First-principles data

When dirhodium trisulfide (Rh2S3) (R-3c, no. 167) is calculated with DFT (r2SCAN), the averaged LO-phonon energy E_LO is 40 meV.
When InAsTe3 (P21/m, no. 11) is calculated with r2SCAN+SOC (remark: The undoped crystal's own electrons and holes change the coefficient by 10 μV/K or more up to 10²⁰ per cm³ at 300 K, up to 10²¹ at 600 K and up to 10²¹ at 900 K, and the second set's often at heavier doping and lower temperature too. Those values, of which some even have their sign reversed, hang on the overlap, and on giving electrons and holes the same relaxation time. r2SCAN can close a real gap. HSE06 gives these bands a gap of 0.09 eV), the undoped electrical conductivity over relaxation time along the third principal axis at room temperature is 2.0 ×10¹⁸ per Ω m s, the undoped electrical conductivity over relaxation time along the third principal axis at 600 K is 3.8 ×10¹⁸ per Ω m s and the undoped electrical conductivity over relaxation time along the third principal axis at 900 K is 7.0 ×10¹⁸ per Ω m s.
When La2SnO2S3 (Pnma, no. 62) is calculated with DFT (r2SCAN), the averaged LO-phonon energy E_LO is 39 meV.
We ran DFT (r2SCAN) on ordered Hf0.5Ti0.5N (P4/mmm, no. 123) (600 K) (remark: metallic, and in good metals electrons carry most of the heat; by r2SCAN, their part is 31 W/(m K) at 300 K; the lattice part leaves out scattering by electrons, so may be too high) and found that its κ_ph ∥ a is 16 W/(m·K), its LTC along the b-axis is 16 W/(m·K) and its lattice thermal conductivity κ_l in the c direction is 9.8 W/(m·K).